{"formula": "V_Ge near the SiO2/Si0.5Ge0.5(001) interface with Si0.5Ge0.5 coherently strained to Si", "case": "9.0 angstroms inside the Si0.5Ge0.5 from interface 2, at a site with 2 Ge and 2 Si bonds", "xc": "HSE06", "remark": "one site in one model; one charge is only metastable; a nearby site is lower; a lower state of another sort isn't counted; this method missed its lab check", "(+1/0) charge transition level above the VBM of Si0.5Ge0.5 [eV]": -0.28, "energy from the +1/0 defect transition level up to the Si0.5Ge0.5 CBM [eV]": 1.02, "thermodynamic transition level ε(+1/0) relative to the valence band maximum of amorphous SiO2 [eV]": 4.42, "energy from the +1/0 transition level up to the amorphous SiO2 CBM [eV]": 3.05}